At the r2SCAN level, wurtzite AlN with B on 8.33% of the cation sites (stress-free, one quasi-random Al44B4N48 cell) (remark: the same calculation in r2SCAN+rVV10 missed its lab check) shows an optical permittivity perpendicular to c of 4.25 and an optical permittivity along c of 4.44.